Computed values

Ta$_{2}$MnRu (space group Fm-3m)
functional: DFT-r2SCAN
Ta–Mn nearest-neighbor distance: 2.69 Å
Ta–Ru nearest-neighbor distance: 2.69 Å

CsRbBe2Br6 (space group C2/c)
functional: r2SCAN+rVV10
Be–Br nearest-neighbor distance: 2.07 Å
Rb–Br nearest-neighbor distance: 3.37 Å
Cs–Br nearest-neighbor distance: 3.67 Å

RaCrAsO (space group P4/nmm)
functional: r2SCAN+rVV10
Cr–As nearest-neighbor distance: 2.51 Å
Ra–O nearest-neighbor distance: 2.57 Å

LaPd$_{6}$Si$_{4}$ (space group P-6m2)
functional: DFT-r2SCAN
Pd–Si nearest-neighbor distance: 2.45 Å
La–Pd nearest-neighbor distance: 3.16 Å

NiRhPt$_{2}$ (space group Cmmm)
functional: DFT-r2SCAN
Ni–Rh nearest-neighbor distance: 2.70 Å
first-neighbor distance r(Pt–Pt): 2.70 Å

TiPd3Sn (space group Cmcm)
functional: DFT-r2SCAN
Ti–Pd nearest-neighbor distance: 2.65 Å
Pd–Sn nearest-neighbor distance: 2.69 Å

Na$_{3}$MnPu$_{3}$S$_{8}$ (space group R-3m)
functional: DFT-r2SCAN
Mn–S nearest-neighbor distance: 2.54 Å
Pu–S nearest-neighbor distance: 2.75 Å
Na–S nearest-neighbor distance: 2.88 Å

Au$_{7}$Al$_{2}$Sn$_{2}$ (space group P-1)
functional: DFT-r2SCAN
Au–Al nearest-neighbor distance: 2.59 Å
Au–Sn nearest-neighbor distance: 2.77 Å

AgAu$_{12}$In$_{6}$ (space group P-1)
functional: DFT-r2SCAN
Au–In nearest-neighbor distance: 2.77 Å
first-neighbor distance r(Au–Au): 2.83 Å
Ag–Au nearest-neighbor distance: 2.86 Å

NiCr$_{2}$Te$_{6}$ (space group P-31m)
functional: r2SCAN+rVV10
Ni–Te nearest-neighbor distance: 2.60 Å
Cr–Te nearest-neighbor distance: 2.69 Å

BaAg$_{2}$SiSe$_{2}$S$_{2}$ (space group C2)
functional: r2SCAN+rVV10
Si–S nearest-neighbor distance: 2.12 Å
Si–Se nearest-neighbor distance: 2.28 Å
Ag–S nearest-neighbor distance: 2.53 Å
Ag–Se nearest-neighbor distance: 2.56 Å
Ba–S nearest-neighbor distance: 3.28 Å

Ba$_{2}$Mg$_{3}$Ag (space group R-3m)
functional: DFT-r2SCAN
first-neighbor distance r(Mg–Mg): 3.18 Å
Mg–Ag nearest-neighbor distance: 3.28 Å
Ba–Ag nearest-neighbor distance: 3.73 Å